First-principles data

We ran PBE+D3(BJ) on ordered Ta0.5Nb0.5MoS4 [Imm2] (-1% equibiaxial strain in (010)) and found that its E(ε) − E(0) is 3.334 meV/atom and its average in-plane normal stress (+ tensile, − compressive) is -2.736 GPa.